Task: estimate the rev-vdW-DF2 on r2SCAN+rVV10 geometries result for the reaction Si-C + H2 → Si-H + H-C of one molecule with one Si-C bond in amorphous SiOCN with 11% H (modelled as Si40O40N18C10H14) (at one 1.83 Å bond picked as typical, with the attacked Si bonded to 1 O, 1 N and 2 C, and the leaving C to 4 Si at angles of 105°, 107° and 117° to the bond) (remark: not checked against measurements; the glass is a bond-switching model).
Answer: ΔE(free molecule + empty glass → pre-reaction complex) -0.16 eV

Task: estimate the r2SCAN+rVV10 result for the reaction Si-CH3 + HCl → Si-Cl + CH4 of one molecule with one Si-CH3 bond in low-k organosilicate glass (SiCOH) with a 2:3 CH3:Si ratio (Si27C18O45H54 supercell) (one site picked for a low-lying TS, d(Si–C) = 1.84 Å, attacked Si bound to 3 O + 1 C, leaving C to 3 H + 1 Si, ∠Si–C–X = 109°, 112°, 112°) (remark: not checked against measurements; the glass is a bond-switching model).
Answer: ΔE(free molecule + empty glass → pre-reaction complex) -0.37 eV

Task: estimate the r2SCAN+rVV10 result for the reaction Si-CH3 + HBr → Si-Br + CH4 of one molecule with one Si-CH3 bond in hydrogenated amorphous silicon carbonitride (a-SiCN:H, 39 at.% H, Si36N22C28H54 cell) (one site picked for a low-lying TS, d(Si–C) = 1.87 Å, attacked Si bound to 1 N + 3 C, leaving C to 3 H + 1 Si, ∠Si–C–X = 111°, 111°, 112°) (remark: not checked against measurements; the glass is a bond-switching model).
Answer: ΔE(free molecule + empty glass → pre-reaction complex) -0.26 eV

Task: estimate the r2SCAN on r2SCAN+rVV10 geometries result for the reaction Si-C + HF → Si-F + H-C of one molecule with one Si-C bond in a-SiC:H (42 at.% H, Si40C44H60) (at one typical 1.92 Å bond of the attacked SiC4 unit, leaving-group C attached to 2 H and 2 Si, its other bonds at 103°, 109° and 120° to this one) (remark: not checked against measurements; the glass is a bond-switching model).
Answer: ΔE(free molecule + empty glass → pre-reaction complex) 0.56 eV

Q: What does PBE0-D3(BJ) on r2SCAN+rVV10 geometries give for the reaction Si-N + HBr → Si-Br + H-N of one molecule with one Si-N bond in amorphous phase of Si2N2O (one representative 1.75 Å bond, attacked Si coordinated by 2 O and 2 N, leaving N by 3 Si at 131° and 132° to that bond) (remark: not checked against measurements; a learned potential made the glass)?
A: The ΔE(free molecule + empty glass → pre-reaction complex) is 1.25 eV.

Q: What does r2SCAN+rVV10 give for the reaction Si-O + NH3 → Si-NH2 + H-O of one molecule with one Si-O bond in fluorinated silicate glass (SiOF) containing 7 at.% F (Si36F8O68 cell) (for a single 1.61 Å bond selected for its low transition-state energy, attacked Si coordinated by 1 F and 3 O, leaving O by 2 Si, Si–O–Si angle 135°) (remark: not checked against measurements; the glass is a bond-switching model; other bonds change too)?
A: The ΔE(free molecule + empty glass → pre-reaction complex) is -0.47 eV.

Q: What does r2SCAN on r2SCAN+rVV10 geometries give for the reaction Si-O + HCl → Si-Cl + H-O of one molecule with one Si-O bond in amorphous phase of SiO2 (local geometry of one site selected for a low transition state: Si–O 1.62 Å, Si–O–Si 128°, 4 O nearest neighbours at the attacked Si, 2 Si at the leaving O) (remark: not checked against measurements; a learned potential made the glass)?
A: The ΔE(free molecule + empty glass → pre-reaction complex) is -0.08 eV.

Task: estimate the PBE0-D3(BJ) on r2SCAN+rVV10 geometries result for the reaction P=O + NH3 → P(NH2)-OH of one molecule with one P=O bond in Si32P4O74 model of phosphosilicate glass with one phosphorus atom per eight silicon atoms (at a 1.46 Å bond chosen as representative, where the P under attack has four O neighbors at 1.46, 1.55, 1.57 and 1.58 Å and the O of the double bond is bonded to 1 P) (remark: not checked against measurements; the glass is a bond-switching model; other bonds change too).
Answer: ΔE(free molecule + empty glass → pre-reaction complex) -0.10 eV

Q: What does r2SCAN+rVV10 give for the reaction P=O + HF → P(F)-OH of one molecule with one P=O bond in BPSG oxide with atomic ratios B/Si = 3/14 and P/Si = 2/14 (simulation cell Si28B6P4O75) (one site chosen for a low-lying TS, bond length 1.45 Å, attacked P neighbors: 4 O, double-bond O neighbors: 1 P) (remark: not checked against measurements; the glass is a bond-switching model)?
A: The ΔE(free molecule + empty glass → pre-reaction complex) is -0.71 eV.

Task: estimate the rev-vdW-DF2 on r2SCAN+rVV10 geometries result for the reaction B-N + NH3 → B-NH2 + H-N of one molecule with one B-N bond in amorphous SiBCN (hydrogen content 8 at.%, cell composition Si28B24N54C8H10) (one site selected for a low TS, d(B–N) = 1.48 Å, neighbors: 2 N + 1 C (attacked B), 2 B + 1 Si (leaving N), angles to the bond at N = 102°, 112°) (remark: not checked against measurements; the glass is a bond-switching model; this glass's gap and easiest reactions may be those of defects).
Answer: ΔE(free molecule + empty glass → pre-reaction complex) -0.50 eV